Computed values

We ran rev-vdW-DF2 with HSE06 band edges on a boron interstitial (B_i) in stibnite Sb2S3 (Δμi = 0 for all elements, relative to the elemental phases) (remark: a lower state may be missing; not checked against measurements) and found that its formation energy with the Fermi level at midgap is 0.36 eV and its stable charge state q at midgap EF is 1 e.

We ran rev-vdW-DF2 with HSE06 band edges on a carbon-for-hafnium substitution (C_Hf) in CdI2-type HfS2 (Δμi = 0 for all elements, relative to the elemental phases) (remark: not checked against measurements) and found that its formation energy with the Fermi level at midgap is 7.86 eV and its stable charge state q at midgap EF is 0.00 e.

When an iron interstitial (Fe_i) in HfO2 [Pca21] (Δμi = 0 for all elements, relative to the elemental phases) is calculated with rev-vdW-DF2 with HSE06 band edges (remark: a lower state may be missing; not checked against measurements), the formation energy with the Fermi level at midgap is 3.83 eV and the stable charge state q at midgap EF is 2 e.

We ran r²SCAN with HSE06 band edges on an arsenic-for-zinc substitution (As_Zn) in MgZn7Se8 [F-43m] (chemically ordered alloy, 4b position with a first shell of 4 Se at a mean radius of 2.47 Å, each μ fixed at its elemental-phase value) (remark: not checked against measurements) and found that its formation energy with the Fermi level at midgap is 2.90 eV and its stable charge state q at midgap EF is 1 e.

When an argon interstitial (Ar_i) in trigonal YOF (Δμi = 0 for all elements, relative to the elemental phases) is calculated with HSE06 (remark: a lower state may be missing; not checked against measurements), the formation energy with the Fermi level at midgap is 4.86 eV, the stable charge state q at midgap EF is 0.00 e, the defect formation energy at the valence band maximum (q = +1) is 4.29 eV, the defect formation energy at the valence band maximum (q = 0) is 4.86 eV and the defect formation energy at the valence band maximum (q = -2) is 17.77 eV.

We ran rev-vdW-DF2 with HSE06 band edges on interstitial As in Zn4SeS3 [P-43m] (an ordered alloy, with the pure elements as reservoirs) (remark: a lower state may be missing; not checked against measurements) and found that its formation energy with the Fermi level at midgap is 3.71 eV and its stable charge state q at midgap EF is 0.00 e.

We ran HSE06 on a tantalum interstitial (Ta_i) in Al2SbAs [P-4m2] (chemically ordered alloy, elemental reservoirs (Δμi = 0 for all species)) (remark: a lower state may be missing; a hybrid suits this metal reservoir poorly; not checked against measurements) and found that its formation energy with the Fermi level at midgap is 2.81 eV, its stable charge state q at midgap EF is 2 e, its defect formation energy at the valence band maximum (q = +2) is 1.47 eV, its defect formation energy at the valence band maximum (q = +1) is 2.22 eV and its defect formation energy at the valence band maximum (q = 0) is 3.40 eV.

We ran HSE06 on a gold interstitial (Au_i) in luzonite Ga3AlAs4 (chemically ordered alloy, elemental reservoirs (Δμi = 0 for all species)) (remark: a lower state may be missing; not checked against measurements) and found that its formation energy with the Fermi level at midgap is 2.47 eV, its stable charge state q at midgap EF is 1 e, its defect formation energy at the valence band maximum (q = +1) is 1.63 eV and its defect formation energy at the valence band maximum (q = -1) is 4.15 eV.